At the the study of doping limits (r²SCAN, against HSE06's band edges) level, In₅P₃Te₃ (space group Cm) shows a p-type dopability limit above the valence band edge of 0.87 eV and an E_C − E_F at the n-type doping limit of -0.46 eV.
According to r²SCAN, Gd₃Al₂ (space group P4₂/mnm) has a bulk modulus B of 59 GPa.
At the r²SCAN level, LaAu₅Cd (space group I4̄m2) shows a bulk modulus B of 112 GPa.
At the r²SCAN+U level, Sr₇Cu₁₆TiO₂₄ (space group C2) shows a shear modulus of elasticity of 36 GPa and a modulus of elasticity in tension of 96 GPa.
At the r²SCAN level, Ti6CN2 (space group P42/mnm) shows a bulk modulus B of 209 GPa.
At the r²SCAN+rVV10 level, beta-GeSe₂ shows a volume of 29.4 Å^3/atom.
According to r²SCAN, Mn₃Ni₅ (space group Cmmm) has a mean formation energy of a set of vacancies of 1.77 eV.
According to HSE, SrW₂O₆ (space group Pnma) has a net magnetic moment μ of 0.11 Bohr magnetons per atom.
According to r²SCAN, a neutral S vacancy in Zr2S3 (space group C2/m) has a ΔM_tot per vacancy of 0.00 μB.
According to r²SCAN, a neutral Al vacancy in ScPtAl2 (space group Cmcm) (Al-rich) has a defect formation enthalpy ΔH_f of 2.71 eV.
At the r²SCAN level, Ta₆Nb₃Mo (space group P2₁/m) shows a net magnetic moment μ of 0.00 Bohr magnetons per atom.
According to r²SCAN, TaIr₃Al₂ (space group P4/mmm) has a volume of 14.2 Å^3/atom.
According to r²SCAN, the (10-10) surface of Lu3Hg5Tl (space group P63/mcm) (remark: on the LuHg2 side of (10−10), next to Hg and Lu) has a r2SCAN dissociative adsorption energy of H₂ (adjacent fragments) of -0.54 eV.
According to r²SCAN, a Li₂AgSn₂(101) slab (space group I4₁/amd) has a H adsorption energy (r2SCAN) of -0.01 eV, a Cl adsorption energy (r2SCAN) of -1.42 eV and a r2SCAN adsorption energy of H relative to that of Cl of 1.41 eV.
According to HSE06 with spin-orbit coupling where it matters, over all directions, Mg₂SnO₄ (space group Pbam) has an average electron effective mass of 0.33 m_e.
According to r²SCAN, CeNiAl (space group P6̄2m) has a transport spin polarization (negative if minority spins dominate) of 0.00 %, a lowest Drude plasma frequency in any crystal direction of 1.50 eV, a max. eigenvalue of the ω_p tensor of 2.66 eV, a ρλ figure of merit of 30.0 10⁻¹⁶ Ω m², a ρλ figure of merit along the optimum axis of 15.9 10⁻¹⁶ Ω m² and a ρλ along the worst axis of 53.7 10⁻¹⁶ Ω m².
At the r²SCAN+rVV10 level, YMgZn₁₇ (space group R3m) shows a calculated density of 7.07 g/cm^3, a signed distance to the hull of all other phases (positive above) of 23 meV/atom, a cohesive energy (E_coh) of 1.98 eV atom⁻¹ and a D(E_F) of 0.22 per eV per atom.
At the r²SCAN+rVV10 level, CuAu-I ordered InGaAs2 (space group P-4m2) shows a bulk modulus B of 66 GPa.
According to r²SCAN, a LiTi₄O₈(110) slab (space group Cm) has a surface energy γ of 0.81 J/m².
At the r²SCAN+D4 level, Si2S (space group Cmcm) shows a calculated density of 2.29 g/cm^3 and a signed distance to the hull of all other phases (positive above) of 102 meV/atom.
According to HSE, Be₂PN₃ (space group Cmc2₁) has a computed bandgap energy of 6.34 eV.
At the r²SCAN+rVV10 level, Ca₆Cd₂O (space group C2/m) shows a calculated density of 3.23 g/cm^3, a signed distance to the hull of all other phases (positive above) of 47 meV/atom, a cohesive energy (E_coh) of 2.94 eV atom⁻¹ and a D(E_F) of 0.63 per eV per atom.
According to HSE, YAlGeO₅ (space group Pbam) has a computed bandgap energy of 5.95 eV.
At the r²SCAN+rVV10 level, SrCaMgP2 (space group Cmc21) shows an enthalpy of formation of -1.27 eV atom⁻¹.
According to r²SCAN, La₂MgRu₂ (space group P4/mbm) has an enthalpy of formation of -0.10 eV atom⁻¹.
According to r²SCAN, Sc2ZrN (space group Immm) has an enthalpy of formation of -1.00 eV atom⁻¹.
At the r²SCAN level, Mg₆AuIn₃ (space group P4/mmm) shows an enthalpy of formation of -0.20 eV atom⁻¹.
According to r²SCAN+rVV10, Sc₂Ni₂Sn (space group P4/mbm) has a calculated density of 6.51 g/cm^3, a signed distance to the hull of all other phases (positive above) of 11 meV/atom, a cohesive energy (E_coh) of 4.95 eV atom⁻¹ and a D(E_F) of 0.70 per eV per atom.
At the r²SCAN+rVV10 level, the (01-12) surface of Tl6SnBr8 (space group R-3) shows a surface energy γ of 0.22 J/m².
At the r²SCAN level, B2 LiMg (space group Pm-3m) shows an enthalpy of formation of -0.05 eV atom⁻¹.
At the r²SCAN+rVV10 level, Pb₂₇Ti₂IrO₃₃ (space group P1) shows a calculated density of 9.47 g/cm^3, a signed distance to the hull of all other phases (positive above) of 64 meV/atom and a cohesive energy (E_coh) of 4.51 eV atom⁻¹.
At the derived from a search for surface states (r²SCAN) level, Mg2CdO3 (space group P-3m1) shows a semilocal E_g(surface)/E_g(bulk) of 93 %.